HfRu₄Ga₃ in Pmmm, orthorhombic | r2SCAN | hafnium 5d density of states at the Fermi energy per eV per hafnium atom 0.16 | ruthenium 4d density of states at the Fermi energy per eV per ruthenium atom 1.23 | gallium 4s density of states at the Fermi energy per eV per gallium atom 0.016 | gallium 4p density of states at the Fermi energy per eV per gallium atom 0.15
CsYBe₂Cl₈ in R3̄, rhombohedral | r²SCAN+SOC | SOC-induced valence-band spin splitting 0.00 meV | linear spin-splitting coefficient for holes 0.00 eV Å | energy separation of the spin-split conduction bands 0.00 meV | spin-splitting strength α in the conduction band 0.00 eV Å
Y₄Pt₃Cu in Pmm2, orthorhombic | r2SCAN | reflectance (λ = 450 nm) 46 % | reflectance (λ = 550 nm) 42 % | reflectance (λ = 633 nm) 47 % | reflectance (λ = 650 nm) 50 %
Sc3Au2Ga3 in P-62m | r2SCAN | energy width ΔE of the hyperbolic window 0.00 eV | absorptive part ε2 of the interband dielectric function averaged from 800 to 2500 nm 49
NiRh₂ in Immm, orthorhombic | r2SCAN | average Bader charge of Ni 0.19 e | average Bader charge of Rh -0.10 e
NdRh₄B₄ in P4₂/nmc, tetragonal | r2SCAN | reflectance (λ = 450 nm) 53 % | reflectance (λ = 550 nm) 51 % | reflectance (λ = 633 nm) 52 % | reflectance (λ = 650 nm) 53 %
PdSb3Se6 in P21/m | r²SCAN+rVV10 | dNN(Pd–Se) 2.52 angstrom | dNN(Sb–Se) 2.60 angstrom
NiPdAs6 in C2/m | r2SCAN | ρλ figure of merit along the worst transport axis 19.0 ×10⁻¹⁶ Ω m²
Cs₂Pb₃ in C2/c, monoclinic | r²SCAN+SOC | SOC-induced valence-band spin splitting 0.00 meV | linear spin-splitting coefficient for holes 0.00 eV Å | energy separation of the spin-split conduction bands 0.00 meV | spin-splitting strength α in the conduction band 0.00 eV Å
Sc₃Rh₄Sn in R3̄m, rhombohedral | r2SCAN | Im ε_inter at ħω = 0.5 eV 35 | Im ε_inter at ħω = 0.75 eV 38 | Im ε_inter at ħω = 1 eV 49 | Im ε_inter at ħω = 1.25 eV 27 | Im ε_inter at ħω = 1.5 eV 19 | Im ε_inter at ħω = 2 eV 13
Fr₂RbAsCl₆ in Fm3̄m, cubic | r²SCAN+rVV10 | calculated direct band gap 3.66 eV | calculated energy gap including spin-orbit interaction 3.63 eV | calculated smallest same-k valence-to-conduction gap with SOC 3.63 eV
Pd₃Zn₂Al in P3̄m1, trigonal | r2SCAN | modulus of elasticity in shear 32.3 GPa | Young modulus 90.8 GPa | Poisson coefficient 0.41 | theoretical density 9.42 g/cm³ | inverse volume compressibility 164 GPa | AU 19
WFeP₈ in P3̄1c, trigonal | r2SCAN | E_f -0.26 eV per atom
Nd[B(OH)4](SO4)·2H2O in P21/m | r²SCAN+rVV10 | in-plane me* 0.57 m0 | electron effective mass mn* (density of states) 0.54 m0 | effective density of states for electrons at T = 300 K 1e+19 cm⁻³ | CB1–CB2 separation 0.53 eV | hole effective mass 16 m0 | in-plane hole effective mass m*h,∥ 14 m0
RbBi(SeO4)2 in R-3 | r2SCAN | Bader volume averaged over Rb sites 26.6 Å³ | Bader volume averaged over Bi sites 17.9 Å³ | Bader volume averaged over Se sites 8.6 Å³ | Bader volume averaged over O sites 17.5 Å³
body-centered cubic La | r2SCAN (remark: elastically unstable) | theoretical density 6.03 g/cm³; vs experiment: density = 5970 kg/m³, or 5.97 g/cm³ (γ, bcc, high-temperature phase, stable above 868 C)
CaLaAuTe₃ in C2/m, monoclinic | r²SCAN+rVV10 | occupation n_5d per La atom 1.9 | occupation n_4f per La atom 0.2 | VBM-referenced center of mass of the occupied La 4f partial DOS -1.80 eV | occupation n_5d per Au atom 9.8 | VBM-referenced center of mass of the occupied Au 5d partial DOS -4.20 eV | occupation n_5s per Te atom 1.8
BaCeAgSe₃ in Cmcm, orthorhombic | r²SCAN+rVV10 | net magnetization 0.069 T
NiSc₂NpO₈ in C2/m, monoclinic | HSE06 | calculated direct band gap 2.13 eV
Ac₂H₅ in I4₁/amd, tetragonal | r2SCAN | absorptive part ε2 of the interband dielectric function averaged from 800 to 2500 nm 3.2
Cr₂MnC in Cmcm, orthorhombic | r2SCAN | electric field gradient Vzz at Cr -2.32 ×10²¹ V/m² | EFG asymmetry parameter η at the Cr site 0.10 | Cr NQCC (absolute value) 8.40 MHz | frequency of the uppermost Cr NQR line 4.21 MHz | electric field gradient Vzz at Mn 1.68 ×10²¹ V/m² | EFG asymmetry parameter η at the Mn site 0.69
ZnNiMnF₆ in P3̄1c, trigonal | r²SCAN+U | dNN(Ni–F) 2.01 angstrom | dNN(Zn–F) 2.03 angstrom | dNN(Mn–F) 2.14 angstrom
KTlZnBr4 in P21/m | r²SCAN shifted to the HSE06 gap+SOC | refractive index in the long-wavelength limit 1.91 | electronic contribution to the dielectric constant 3.64 | refractive index at a wavelength of 589 nm 1.97 | long-wavelength Δn 0.060 | optical anisotropy Δn (589 nm) 0.069 | Abbe value 22
Mg6RhAg5 in Immm | r2SCAN | modulus of elasticity in shear 30.4 GPa | Young modulus 80.6 GPa | Poisson coefficient 0.33 | theoretical density 6.26 g/cm³ | inverse volume compressibility 76.9 GPa | AU 3.1
V4AuGa in Cmmm | r2SCAN | first-neighbor distance r(V–V) 2.55 angstrom | dNN(V–Ga) 2.69 angstrom | dNN(V–Au) 2.70 angstrom
Ni₄AgZn₅ in P4/mmm, tetragonal | r2SCAN | Bader volume averaged over Ni sites 12.1 Å³ | Bader volume averaged over Ag sites 16.9 Å³ | Bader volume averaged over Zn sites 11.6 Å³
ordered Ta₀.₇₅Nb₀.₂₅C in Cmmm, orthorhombic | r2SCAN | Im ε_inter at ħω = 0.5 eV 36 | Im ε_inter at ħω = 0.75 eV 19 | Im ε_inter at ħω = 1 eV 14 | Im ε_inter at ħω = 1.25 eV 11 | Im ε_inter at ħω = 1.5 eV 9.8 | Im ε_inter at ħω = 2 eV 8.3
KBiCl₄ in C2/c, monoclinic | r²SCAN+rVV10 | E_f -1.58 eV per atom
La₆Ir₃Pd in P2₁/m, monoclinic | r2SCAN | lanthanum 5d density of states at the Fermi energy per eV per lanthanum atom 0.67 | lanthanum 4f density of states at the Fermi energy per eV per lanthanum atom 0.063 | iridium 5d density of states at the Fermi energy per eV per iridium atom 0.11 | palladium 4d density of states at the Fermi energy per eV per palladium atom 0.11
K₄Mn₃Cl₁₀ in I4/mmm, tetragonal | HSE06 | largest absolute integrated magnetization in any Mn atomic sphere 4.44 μ_B
Ca₂Ni₂Ga₃ in C2/m, monoclinic | r2SCAN | colour parameter L* 77 | CIELAB a* -1 | b* (CIELAB color) 2 | chroma in the CIE L*a*b* colour space 3
MgRu₂Sn in Fm3̄m, cubic | r2SCAN | net magnetization 0.10 T | spin polarization ratio at the Fermi level -36 %